First-principles data

crystal, symmetry, theory, shear elastic modulus [GPa], modulus of elasticity in tension [GPa]
Hf8Zr7TcO32, P1, r2SCAN meta-GGA, 102, 258
hexagonal Ca₂Rh₁₂Sb₇, "P6̄, hexagonal", r2SCAN meta-GGA, 38, 104
orthorhombic Mn₂Ni₅Si, "Pbam, orthorhombic", r2SCAN meta-GGA, 85, 221
monoclinic TlCu₃S₂, "C2/m, monoclinic", r2SCAN+rVV10, 20, 54
hexagonal Sc₂InTe, "P6₃/mmc, hexagonal", r2SCAN+rVV10, 32, 82
rhombohedral Al₃Se₄, "R3̄m, rhombohedral", r2SCAN+rVV10, 23, 59
LaIr, Cmcm, r2SCAN meta-GGA, 23, 65
monoclinic Mn₅Fe₅Ga₂, "C2/m, monoclinic", r2SCAN meta-GGA, 55, 144